crystal, space group, system, functional, heat of formation [eV/atom]
Ir₂Sr₃O₉, "C2, monoclinic", -, r²SCAN, -1.89
KBaCrF6, F-43m, -, r²SCAN+U, -3.49
OsNaO₃, "P2₁/m, monoclinic", -, r²SCAN, -1.45
CoCaK₂F₆, "P4/mmm, tetragonal", -, r²SCAN+U, -3.19
NaNbCl6, C2, -, r²SCAN+rVV10, -1.71
Bi₂AgO₂Cl₃, "P4/nmm, tetragonal", -, r²SCAN+rVV10, -1.29
Al₄Ru₅Ce, "C2/m, monoclinic", non-spin-polarized, r²SCAN, -0.62
Co₂Y₂H₉, "C2/m, monoclinic", -, r²SCAN, -0.40
ThAsTe, P4/nmm, -, PBE, -1.17
MgPd2Zn, P4/mmm, -, r²SCAN, -0.66
HfTaAs, Pnma, -, r²SCAN, -0.80
V₁₁Rb₆O₂₈, "P1, triclinic", -, r²SCAN+U, -2.42